First-principles data

When the gas-phase dissociative ionization e⁻ + ZnHF → ZnH⁺ + F + 2 e⁻ is calculated with PBE0-D3(BJ)//ωB97X-D3(BJ) (remark: not checked against measurements), the thermochemical threshold energy at 0 K is 13.23 eV.

We ran r2SCAN with spin–orbit coupling on YCoC2 [Amm2, no. 38] (r2SCAN structure, axes a < b < c) and found that its ballistic conductance per area (across the (111) plane) is 0.279 ×10¹⁵ S/m².

When a surface O atom (bonded to 2 Si, and to Ti of the adsorbate; 0.8 Å below the adsorbate-free surface's top heavy atom) beside intact adsorbed Ti(OMe)4 on am-SiO2 with a surface OH concentration of 4.1 per nm² (coverage 0.69 per nm²) is calculated with r2SCAN ΔSCF on r2SCAN+rVV10 geometries (remark: its lab check passed, but had no case like this; one small patch, and a learned potential made the glass; the surface is metastable, as it has a lower form), the core-level O 1s binding energy (from the vacuum level of the adsorbate-free surface, calibrated to one measured line) is 537.51 eV, the core-level O 1s binding-energy shift (relative to the substrate's own line) is -0.70 eV, the initial-state part of the O 1s shift (relative to the substrate's own line) is -0.15 eV and the final-state (screening) part of the O 1s shift (relative to the substrate's own line) is -0.55 eV.

We ran rev-vdW-DF2 on the CH2 adsorbate on the Al termination of RuAl(100) with an existing CH3 adlayer (5.6 CH3 nm⁻²) (1.07 nm² cell) and found that its shortest bond from adsorbate C to surface Al is 2.02 Å and its C-H bond length within the adsorbate is 1.10 Å.

We ran harmonic transition-state theory on r2SCAN+rVV10//rev-vdW-DF2 on the decomposition of surface-bound CH2CC to surface-bound CHCC and hydrogen adatom on Mo(321) (remark: the same calculation in rev-vdW-DF2 missed its lab check on barriers) and found that its log10 of the forward rate constant in s⁻¹ (200 °C) is 8.4, its log10 of the forward rate constant in s⁻¹ (300 °C) is 9.2, its log10 of the forward rate constant in s⁻¹ (400 °C) is 9.8 and its log10 of the backward rate constant in s⁻¹ (300 °C, per site at unit coverages) is 2.9.

When a vacancy of O in monoclinic ZrO2 [P21/c] (on the O site with 4 Zr neighbours at a mean 2.21 Å, net spin 0 μB at charge 0 and 1 μB at charge -1) is calculated with HISS (remark: the host also self-traps holes; such values missed their lab check), the vertical emission energy if radiative (hole capture at charge -1) is 4.95 eV.

We ran r2SCAN+rVV10 on a Cl atom (in Cl3Ti; bonded to Ti) of the adsorbed product of the step TiCl4 → TiCl3* + Cl* on O(2×2)/Ru(0001) surface with hcp-site O at 1/4 ML coverage (coverage 0.99 per nm²) (remark: the product may have lower forms) and found that its bond length Cl-Ti is 2.21 Å and its height above the adsorbate-free surface's top heavy atom is 3.6 Å.

We ran r2SCAN+rVV10 on monoclinic Hf0.5Zr0.5O2 (P21/c) alloyed with Lu and Nb at 12.5% and 12.5% of the metal sites, respectively (stress-free, one quasi-random Hf12Zr12Lu4Nb4O64 cell) (remark: not checked against measurements) and found that its Hill bulk modulus is 164 GPa and its Hill shear modulus is 93 GPa.

When a 3-atom platinum nucleus on the clean AlN(10-10) surface (unreacted with the surface) is calculated with GGA-PBEsol (remark: the same calculation in r2SCAN+rVV10 missed its lab check), the energy of the heaped or upright form less the flat-lying form is 0.83 eV.

We ran GGA-PBEsol on polar orthorhombic (Pca21) HfO2 with Mg on 3.12% of the cation sites and compensating vacancies on 1.56% of the O sites (stress-free, one quasi-random Hf31MgO63 cell, uniform polarization reversal with the polar and spacer layers swapping roles) (remark: not checked against measurements; another path to the same state is lower) and found that its switching barrier is 97.2 meV per formula unit.

We ran HSE06 on r2SCAN+rVV10 geometries on zb-Al0.83Sc0.17N:La with La on 16.7% of cation sites (stress-free, one quasi-random Al32Sc8La8N48 cell) (remark: not checked against measurements) and found that its energy relative to the wurtzite phase is 76.0 meV per formula unit.

When h-BN (monolayer, free-standing), defect: Al_B is calculated with dielectric-dependent range-separated hybrid r2SCAN (remark: the conduction band edge is a weakly bound state; such values missed their lab check), the transition level below conduction band (0/-1) is 1.82 eV.

When Mg+Si co-substituted rocksalt AlN (cation-site fractions: 16.7% Mg, 16.7% Si) (stress-free, one quasi-random Al32Mg8Si8N48 cell) is calculated with r2SCAN+rVV10, the effective coordination number of Al is 5.9, the mean bond length of Al is 2.021 Å, the effective coordination number of Si is 5.8, the mean bond length of Si is 1.931 Å, the effective coordination number of Mg is 5.9 and the mean bond length of Mg is 2.097 Å.

We ran B2GP-PLYP-D3(BJ)//ωB97X-D3(BJ) on the dissociative (e,2e) reaction of gas-phase SeOBr leading to neutral SeBr and the O⁺ ion (remark: not checked against measurements) and found that its thermochemical threshold energy at 0 K is 17.43 eV.

We ran LDA on r2SCAN+rVV10 geometries on a shorted MIM capacitor with a wurtzite Al0.67Sc0.33N(0001) dielectric and Al(111) electrodes (8 cation planes thick, ordered alloy with zigzag chains of the rarer cation, fcc Al strained to fit the film, abrupt single-domain model, with 1 N removed and 1 O added for each outermost cation at its top interface, polarized away from the top interface) (remark: not checked against measurements; an electrode reconstructed in the reference capacitor) and found that its shift of the top interface's electron barrier from the stoichiometric interface's is -0.34 eV.

When HfCo2Si2 [I4/mmm, no. 139] is calculated with RPBE (remark: not checked against measurements), the ballistic conductance per area (across the (001) plane) is 0.754 ×10¹⁵ S/m², the ballistic conductance per area (across the (100) plane) is 0.502 ×10¹⁵ S/m², the ballistic conductance per area (across the (110) plane) is 0.483 ×10¹⁵ S/m², the ballistic conductance per area (across the (101) plane) is 0.538 ×10¹⁵ S/m², the ballistic conductance per area (across the (111) plane) is 0.510 ×10¹⁵ S/m² and the ballistic conductance per area (mean over all planes) is 0.592 ×10¹⁵ S/m².

When the gas-phase reaction Ni(triaz)2 → Ni(triaz) + triaz (triaz: 1,3-diisopropyltriazenido) is calculated with a collision-limit estimate on ωB97M-V//PBE0-D3(BJ) (remark: not checked against measurements; a ground state's spin is unsure), the log10 of an upper bound on the high-pressure rate constant in s⁻¹ (200 °C) is -14.5, the log10 of an upper bound on the high-pressure rate constant in s⁻¹ (300 °C) is -8.1 and the log10 of an upper bound on the high-pressure rate constant in s⁻¹ (400 °C) is -3.6.

When the reaction N-H* + PH3 → N-PH2* + H2 on amorphous Si3N4 with 4.3×10¹⁴ cm⁻² NH2 and 4.3×10¹⁴ cm⁻² NH (1.16 nm² cell, gas at 10 Pa) is calculated with transition-state theory on optB88-vdW//r2SCAN+rVV10 (remark: r2SCAN+rVV10 missed its lab check on sticking probabilities; its edge-sharing tetrahedra may be unusually reactive; one patch of a glass that a learned potential made; the slab has a lower form), the log10 of the net rate per site in s⁻¹, ignoring competing reactions (150 °C) is -22.8, the log10 of the net rate per site in s⁻¹, ignoring competing reactions (250 °C) is -18.4, the log10 of the net rate per site in s⁻¹, ignoring competing reactions (350 °C) is -15.4 and the log10 of the net rate per site in s⁻¹, ignoring competing reactions (450 °C) is -13.2.

We ran r2SCAN+rVV10 on polar orthorhombic (Pca21) Hf0.5Zr0.5O2 with B on 6.25% of the cation sites and compensating vacancies on 1.56% of the O sites (stress-free, one quasi-random Hf15Zr15B2O63 cell, single domain, axis 1 the long one and 3 along the polarization as counted from fluorite) and found that its clamped-ion piezoelectric constant e33 is 0.57 C/m², its internal-strain part of the piezoelectric constant e33 is -1.78 C/m² and its clamped-ion elastic constant C33 is 453 GPa.

We ran rev-vdW-DF2 on the reaction Ti(N(CH3)2)(NH2)* → Ti(N(CH3)2)(NH)* + H* on N/Ti-terminated TiN(100) (remark: the barrier may be too low, as DFT didn't follow the whole path) and found that its N-H distance in the transition state (breaking bond) is 1.44 Å, its magnitude of the transition state's imaginary frequency (rigid slab) is 1228 cm-1, its net Bader charge on the adsorbate in the transition state is -0.22 e and its zero-point correction to the forward barrier is -0.15 eV.

We ran HSE on the H–vacancy complex (H_i–V_O) in alpha-Al2O3 (charge 0, spin 1/2, about C1 symmetry, nucleus: O with 4 Al at 1.80 to 2.02 Å, 2.02 Å from the atom with the most spin) (remark: this charge is never the stable one) and found that its isotropic ¹⁷O hyperfine coupling a is -130 MHz, its axial ¹⁷O hyperfine coupling b (A∥ = a + 2b) is -10.8 MHz, its quadrupole coupling eQVzz/h of ¹⁷O is 2.10 MHz, its field-gradient asymmetry η is 0.22, its net spin on the atom (in its Voronoi cell) is 0.082 electrons and its net s spin on the atom (in its PAW sphere) is 0.014 electrons.

We ran RPBE//rev-vdW-DF2 on the decomposition of surface-bound Ir(C2H5)Cl2 to surface-bound Ir(C2H4)Cl2 and hydrogen adatom on Ir(111) (remark: further bonds break past the saddle) and found that its activation barrier from the adsorbed reactant is 0.19 eV.

We ran HSE06 on r2SCAN geometries on an O atom (bonded to 1 In and 3 Zn; to 2 In and 2 Zn without the defect; 2.03 Å from the defect) at an O vacancy holding one H (charge -1; as H on metal; the missing O was bonded to 1 In and 3 Zn; nearest metals Zn at 1.5 Å, Zn at 2.0 Å, Zn at 2.1 Å, In at 2.1 Å and In at 3.5 Å) in amorphous In-Zn oxide (In:Zn = 1:3) (remark: such values missed their lab check; a learned potential made the glass; it may ionize in a larger cell; metals trap two of the electrons, and in HSE06 such forms are almost never as stable as charge +1) and found that its quadrupole coupling C_Q of ¹⁷O is -0.91 MHz.

We ran r²SCAN on Sn replacing Si (Sn_Si) in MnP-type NiSi [Pnma, no. 62] (remark: not checked against measurements) and found that its lowest principal value of the elastic dipole (positive if it expands the crystal) is 9.8 eV, its middle principal value of the elastic dipole (positive if it expands the crystal) is 11.2 eV and its highest principal value of the elastic dipole (positive if it expands the crystal) is 12.2 eV.

When a free-standing (101) slab of polar orthorhombic (Pca21) HfO2 with 12 cation layers (polar axis c, 1×2 cell, with 1 × (O²⁻ added on the positive face and O²⁻ taken off on the negative face) per 73 Å² cell) is calculated with r2SCAN+rVV10 (remark: not checked against measurements), the mean cation Bader charge in cation layer 7 (counted from the polarization's positive face) is 2.66 e, the mean cation Bader charge in cation layer 8 (counted from the polarization's positive face) is 2.66 e, the mean cation Bader charge in cation layer 9 (counted from the polarization's positive face) is 2.66 e, the mean cation Bader charge in cation layer 10 (counted from the polarization's positive face) is 2.66 e, the mean cation Bader charge in cation layer 11 (counted from the polarization's positive face) is 2.65 e and the mean cation Bader charge in cation layer 12 (counted from the polarization's positive face) is 2.58 e.

We ran r2SCAN-D4//ωB97X-D3(BJ) on gaseous Ge(CF3)⁻ (triplet, anion of: (trifluoromethyl)germanium) (remark: the singlet is spin-contaminated, so the true gap is probably about twice this) and found that its electronic energy of the singlet relative to the triplet is 0.21 eV.

When interstitial hydrogen close to the interface of a HfO2/SiO2 bilayer on (001)-oriented Si0.75Ge0.25 biaxially strained to the Si lattice constant (1.6 Å into the amorphous SiO2 from interface 1, the upper (001) face of Si0.75Ge0.25 against SiO2, bonded to 1 O at charge +1, bonded to 1 Si at charge -1, Fermi level at the VBM of Si0.75Ge0.25, against H2 molecules) is calculated with r²SCAN (remark: one site in one model; a lower state of another sort isn't counted; its depth differs with its charge; not checked against measurements), the formation energy (charge +1) is 1.52 eV.

When an F atom (bonded to Mo; accepting an H bond from O; one of 4 alike) of intact adsorbed MoF6 on am-InGaZnO4 with a surface OH concentration of 6.9 per nm² (coverage 0.86 per nm²) is calculated with r2SCAN ΔSCF on r2SCAN+rVV10 geometries (remark: not checked against measurements; one small patch, and a learned potential made the glass; the surface is metastable, as it has a lower form; at best metastable, as a reacted form is lower; a bond of the surface opens), the core-level F 1s binding-energy shift (relative to F bonded to Mo in gaseous MoF6) is -3.63 eV, the initial-state part of the F 1s shift (relative to F bonded to Mo in gaseous MoF6) is -2.50 eV and the final-state (screening) part of the F 1s shift (relative to F bonded to Mo in gaseous MoF6) is -1.13 eV.

When gaseous Ir(O2CH)3⁺ (doublet, cation of: tris(formato)iridium) is calculated with ωB97X-D3(BJ), the zero-point energy is 2.051 eV.

When RhCl(PF3) adsorbed on Rh(111) with a precoverage of 4.0 CO nm⁻² (1.01 nm² cell) is calculated with rev-vdW-DF2, the shortest bond from adsorbate Rh to surface Rh is 2.46 Å, the shortest bond from adsorbate Cl to surface Rh is 2.41 Å, the shortest bond from adsorbate P to surface Rh is 2.25 Å, the Rh-Cl bond length within the adsorbate is 2.32 Å, the Rh-P bond length within the adsorbate is 2.37 Å and the longest F-P bond length within the adsorbate is 1.61 Å.

When Si-H cleavage by H2O(l) in SiH(SiH3)2-H (cluster model for Si) (no further explicit waters, etchant at 1 mol/L, direct path with no adduct) is calculated with PBE0-D3(BJ)/SMD//B3LYP-D4 (remark: this method missed its lab check; the change with temperature is unreliable), the log10 of the Eyring rate per bond in s⁻¹ (80 °C, in pure water) is -13.5 and the log10 of the Eyring rate per bond in s⁻¹ (160 °C, in pure water) is -9.4.

We ran r²SCAN on Al replacing Si (Al_Si) in zircon-type ZrSiO4 (in its lowest form at each charge) (remark: not checked against measurements) and found that its lowest principal value of the elastic dipole (positive if it expands the crystal) (charge -1, Fermi level at the valence band top) is 5.5 eV, its middle principal value of the elastic dipole (positive if it expands the crystal) (charge -1, Fermi level at the valence band top) is 5.5 eV and its highest principal value of the elastic dipole (positive if it expands the crystal) (charge -1, Fermi level at the valence band top) is 12.8 eV.